First-principles data

* monoclinic (P21/c) HfO2 with Lu on 6.25% of the cation sites and compensating vacancies on 1.56% of the O sites, clamped to the polar phase's (111) plane at -2% biaxial strain, in its own lowest orientation, one quasi-random Hf30Lu2O63 cell: r²SCAN+rVV10 (remark: the monoclinic phase is strongly distorted) mean BEC of Lu 3.86 e, mean BEC of Hf 5.13 e, mean BEC of O -2.57 e